Calculations on oxygen interstitial in low-density a-InGaZnO4 with a density of 5.53 g cm⁻³ (site-averaged value) with DFT (r2SCAN) (remark: a learned potential made the glass; not checked against measurements; it may sooner change its charge at some sites; a lower hop is often missed) yield a lowest single-hop barrier (charge -2, the spare oxide ion moves on) of 0.96 eV.